Computed values

otherwise H-passivated Si(001)-2×1 surface with rebonded SB steps, reaction Ge2H6(g) → GeH3* + GeH3* (dissociative adsorption) at two neighbouring rebonded atoms at a step's foot (bare Si and bare Si), 4.73 nm² cell
functional: RPBE//r2SCAN+rVV10
remark: r2SCAN+rVV10 missed its lab check on barriers; other bonds change too; the product isn't quite the equation's
activation energy of the reverse reaction: 1.38 eV

(001)-(2×1) surface of Si0.75Ge0.25 strained to silicon (−1.0%), hydrogen-terminated away from the reaction site, reaction Ge2H6(g) → GeH3* + GeH3* (dissociative adsorption; GeH3 goes to the Ge atom and GeH3 to the Si atom) at the two atoms of one dimer (bare Si and bare Ge), 2.36 nm² cell
functional: RPBE//r2SCAN+rVV10
remark: r2SCAN+rVV10 missed its lab check on barriers; one random arrangement of the alloy; other bonds change too; the product isn't quite the equation's
activation energy of the reverse reaction: 1.05 eV

low-cristobalite SiO2(101) carrying 4.9 single silanol (≡Si–OH) sites per nm², etch step (*O)Si(CH3)3 + HF(g) + NH3(g) → *OH + NH3(g) + SiF(CH3)3(g) (HF breaking the last Si-O back bond, with NH3 as the proton's relay), 1.63 nm² cell
functional: HSE06-D3(BJ)//r2SCAN+rVV10 with a CCSD(T) cluster correction
remark: r2SCAN+rVV10 missed its lab check on barriers; a higher saddle may lie on the way; a lower path may exist; other bonds change too; the saddle covers only a later part of the step; the saddle covers only part of the step
reverse barrier height measured from the adsorbed product state: 0.95 eV

uncovered amorphous HfO2 surface, etch step *HfF3 + HF(g) → *HfF3-F + H (on 1 O) (HF splitting its H-F bond; once the site has reacted with 3 HF), 1.19 nm² cell
functional: ωB97M-V//r2SCAN+rVV10
remark: not checked against measurements; a higher saddle may lie on the way; a lower path may exist; one patch of a glass that a learned potential made; other bonds change too; the product isn't quite the equation's
activation energy of the reverse reaction: 0.75 eV

β-Si3N4(0001) terminated with 6.0 NH2 and 6.0 NH groups per nm², reaction N-MoCl4* + NH3 → N-MoCl3(NH2)* + HCl (co-reactant's ligand exchange; following N-H* + MoCl5 → N-MoCl4* + HCl; the grafted Mo is bonded to one N of the surface; one surface proton has also moved), 1.50 nm² cell
functional: r2SCAN+rVV10
remark: this method missed its lab check on barriers; other bonds change too
activation energy of the reverse reaction starting from the adsorbed products: 0.51 eV
overall kinetic barrier for reaction and desorption (largest cumulative climb between any state and a later one): 1.59 eV

Si dangling bond back-bonded to three Si atoms near the HfO2/Si(001) interface, 0.7 Å into the Si from interface 2, the lower (001) face of Si against HfO2, total charge 0, reaction: Si• + H2O → Si-OH + H
functional: r2SCAN
remark: one path at one site in one model; the released atom ends up bonded, not free; an end point may not be fully relaxed; more than one step, with one saddle converged; the path dips below its end; not checked against measurements
reverse reaction barrier: 0.73 eV

dangling orbital on indium coordinated by two As and one O in the vicinity of the interface that HfO2 forms with the In-terminated (001) surface of InAs, 0.3 Å into the InAs from interface 1, the upper cation-terminated (001) face of InAs against HfO2, total charge +1, reaction: In-H + H on an anion → bare In + H2
functional: HSE06
remark: one path at one site in one model; the atom ends bonded to another, not bare; an end point may not be fully relaxed; not checked against measurements
reverse reaction barrier: 0.16 eV
energy of the final state relative to the initial state: 0.67 eV

As_2O≡Ga• near Al2O3 on cation-terminated In0.5Ga0.5As(001), 0.5 Å into the In0.5Ga0.5As from interface 1, the upper cation-terminated (001) face of In0.5Ga0.5As against Al2O3, total charge 0, reaction: Ga-H → bare Ga + H in a nearby bond
functional: r2SCAN
remark: one path at one site in one model; the bonds that change differ from those named; the products have a lower arrangement; not checked against measurements
reverse reaction barrier: 0.35 eV
energy of the final state relative to the initial state: 1.33 eV

a Si dangling bond (backed by two Si and one O) near the interface of HfO2/SiO2 on Si(001) (model 2), 0.5 Å into the Si from interface 1, the upper (001) face of Si against SiO2, total charge +1, reaction: Si-H + H on an anion → bare Si + H2
functional: HSE06
remark: one path at one site in one model; this method missed its lab check
reverse reaction barrier: 0.72 eV

4H-SiC(0001) with all other sites capped by H, reaction SiCl3CH3(g) → SiCl2CH3* + Cl* (dissociative adsorption) at two neighbouring top atoms (bare Si and bare Si), 0.98 nm² cell
functional: ωB97M-V//r2SCAN+rVV10
remark: r2SCAN+rVV10 missed its lab check on barriers; a spin crossing wasn't calculated
activation energy of the reverse reaction: 2.50 eV

an N vacancy near the interface of Si3N4 on the polar faces of GaN, 1.4 Å into the amorphous Si3N4 from interface 2, the N face, (000-1), of GaN against Si3N4, total charge +1, reaction: the N vacancy + H2 → 2 H on its cations
functional: HISS
remark: one path at one site in one model; the bonds that change differ from those named; not checked against measurements
reverse reaction barrier: 1.38 eV

Ge(111), with one Cl on each top Ge atom, etch step (*Ge)3GeCl + H(g) → (*Ge)2GeHCl + *Ge• (H• breaking the Ge-Ge back bond), 1.25 nm² cell
functional: RPBE//r2SCAN+rVV10
remark: r2SCAN+rVV10 missed its lab check on barriers; its electronic state is in doubt; semilocal DFT tends to lower or remove radicals' barriers; the saddle may be that of another motion
activation energy of the reverse reaction: 0.84 eV